First-principles data

1. w-aluminum nitride, Ru_Al, charge +2, spin 1/2, about Cs symmetry, nucleus: Al with 4 N at 1.87 to 1.96 Å, 3.2 Å from the atom with the most spin: PBEsol on HSE06 geometries (remark: the isotropic part lacks core polarization) isotropic ²⁷Al hyperfine coupling a 6.01 MHz, axial ²⁷Al hyperfine coupling b (A∥ = a + 2b) 2.75 MHz
2. α-alumina (No. 167), Ni_i, charge +2, spin 1, about S6 symmetry, nucleus: Al with 6 O at 1.82 to 1.98 Å and 1 Ni at 2.24 Å, 2.24 Å from the atom with the most spin, mean of 2 alike: hybrid DFT (HSE06) (remark: the isotropic part lacks core polarization) isotropic ²⁷Al hyperfine coupling a -5.38 MHz, axial ²⁷Al hyperfine coupling b (A∥ = a + 2b) 1.11 MHz